Computed values

Crystal & Symmetry & System & Functional & Remark & Result \\
\hline
Co_4 cluster on α-cristobalite SiO2(101) with 4.9 Si-CH3 groups per nm² & - & most stable structure located, not reacted with the substrate & r2SCAN+rVV10 & this method missed its lab check; an atom lies within the surface; rests on an intact structure that is metastable against reacting with the surface & detachment energy of one atom to an isolated adatom 2.40 eV \\
the reaction TiBr4* → TiBr3* + Br* on Si-terminated C54-TiSi2(111) precovered with 8.8 Br per nm² & - & 1.36 nm² cell & harmonic transition-state theory on r2SCAN+rVV10//rev-vdW-DF2 & the same calculation in rev-vdW-DF2 missed its lab check on clean surfaces' barriers; the surface itself rearranges; it may split as it lands; the layer has a lower arrangement that the search missed; the barrier may be too high, as the path starts above the reactants' lowest state; the layer rearranges into a higher form than its reference, and a lower one may exist; the search may have missed a lower arrangement of the layer; may include a further rebuilding of the surface; the layer is metastable; DFT didn't follow the whole path; may be too fast, as any rise to the separated fragments isn't counted & log10 of the rate constant of the forward reaction in s⁻¹ at 200 °C -17.8; log10 of the rate constant of the forward reaction in s⁻¹ at 300 °C -12.6; log10 of the rate constant of the forward reaction in s⁻¹ at 400 °C -8.9 \\
gas-phase reaction Ti(N(CH3)2)4 → TiH(N(CH3)2)3 + CH3NCH2 & - & - & PBE0-D3(BJ) & the same calculation in ωB97M-V missed its lab check on main-group barriers & activation enthalpy of an individual reaction step at 298 K 205.6 kJ mol⁻¹; entropy of activation at 298 K and 1 bar for a single step -11 J/(mol K) \\
Ti in place of one Pd atom 1.9 Å below the Pd(100) surface & - & - & rev-vdW-DF2 & this method missed its lab check on pure metals & substitution energy of Ti for Pd relative to bulk Ti and bulk Pd -3.54 eV; segregation energy E_seg with respect to the same type of site at a depth of 3.9 Å (negative if this site is favoured) -0.18 eV \\
substitutional Cl at the O site in a-InGaZnO with In:Ga:Zn = 2:2:1 & - & EF at the CBM, chemical potentials referenced to ½Cl2 and ½O2 & DFT-HSE06 & a learned potential made the glass; not checked against measurements; some of its traps are shallow in r2SCAN, and may ionise in a larger cell & root-mean-square deviation of the formation energy from its site average, charge -1 0.66 eV \\
extra Mo atom in borosilicate glass with four B to 15 Si & - & defect charge +1, EF at mid-gap, mean over cells (lowest-energy site in each) & PBEsol on r2SCAN geometries & not checked against measurements; the glass is a bond-switching model & formation energy with μ_Mo = E(bulk Mo) 5.63 eV; solution energy relative to a free molybdenum atom -1.48 eV \\
gas-phase reaction Ru(dmpd)2 → Ru(CH3C(CH2)CHC(CH2)CH2)(dmpd) + H & - & dmpd: 2,4-dimethylpentadienyl & ωB97M-V//PBE0-D3(BJ) & not checked against measurements & reaction enthalpy at 298 K 391.5 kJ mol⁻¹ \\
cubic Al1 Co1 & Pm-3m & suspended (110)-oriented film, 1 nm in thickness,, 5 ML thick & DFT-PBEsol & - & density of states at the Fermi level 0.618 states/(eV atom) \\
WF6 on (2×1) Si0.5Ge0.5(100) with the dimer dangling bonds saturated by chlorine, one Cl per dimer atom & - & coverage 0.82 × 10¹⁴ cm⁻², molecular state & r2SCAN+rVV10 & one random arrangement of the alloy & substrate deformation energy E_def,sub 0.05 eV; deformation energy of the adsorbate 0.00 eV; interaction energy of the deformed adsorbate and surface -0.33 eV; E_ads,nl (nonlocal dispersion part of the adsorption energy) -0.26 eV \\
monoclinic Ga1 In1 O4 Zn1 & P2/m & F_i-F_i complex, Ga and Zn ordered in rows, charge -1, spin 1/2, about Cs symmetry, nucleus: Zn with 6 O at 2.00 to 2.29 Å, 2.24 Å from the atom with the most spin & DFT-HSE06 & this charge is never the stable one & net spin within the atom's Voronoi cell 0.006 electrons; s-projected spin magnetization within the atom's PAW sphere -0.005 electrons; atomic p spin population ρp (PAW sphere) -0.004 electrons; d contribution to the site's PAW-sphere spin magnetisation 0.014 electrons \\
PhSH adsorbed on bare RuO2(110) & - & coverage 0.85 per nm², reacted: split into C6H5S (on Ru) and H (on O), 1 S-H bond opened & vdW-DF2 & the same calculation in r2SCAN+rVV10 missed its lab check; other products may be lower & energy change on reactive adsorption of the gas-phase molecule (negative if exothermic) -2.35 eV \\
amorphous oxide with a metal composition of In:Ga:Zn = 2:1:2 & - & Ga atom (bonded to 5 O at 1.91 to 1.99 Å), defect-free quenched configuration #1 & DFT-r2SCAN & such values missed their lab check; a learned potential made the glass & quadrupole interaction constant C_Q of the ⁷¹Ga nucleus 10.2 MHz; electric-field-gradient (EFG) asymmetry η 0.54 \\
AlCl2(ads) on Cu(111) & - & - & RPBE//rev-vdW-DF2 & the same calculation in rev-vdW-DF2 missed its lab check & formation energy, ΔE_form, using solid Al, HCl gas and H2 gas as references -2.37 eV \\
the gas-phase dissociative ionization e⁻ + AlMe(O2CH) → AlMe⁺ + O2CH + 2 e⁻ & - & - & CCSD(T)//ωB97X-D3(BJ) & not checked against measurements & Eth (thermochemical, 0 K) 12.15 eV \\
CH3NCCH2* → CH3N* + CH2C* on Al/Sc-terminated Al3Sc(111) & - & - & rev-vdW-DF2 & - & stretched C-N bond length in the TS geometry (bond breaking) 1.76 Å; absolute value of the transition-state imaginary frequency, frozen slab 410 cm⁻¹; transition-state net Bader charge of the adsorbate -2.42 e; zero-point energy correction to the forward activation energy -0.12 eV \\
amorphous Al2O3 surface bearing 7.2 OH groups per nm² & - & isopropoxodimethylaluminium adsorbed on a full inhibitor layer of aniline (bound by aniline + OH* → C6H6N* + H2O; 4.5 per nm²), less one molecule per cell,, lateral cell area 1.11 nm², under 10 Pa of gas & transition-state theory on ωB97M-V//r2SCAN+rVV10 & not checked against measurements; one patch of a glass that a learned potential made; the slab has a lower form; with estimated vibrations & log10 of the equilibrium fractional coverage of the molecular (non-dissociated) precursor state at 250 °C, ignoring its reactions -8.0 \\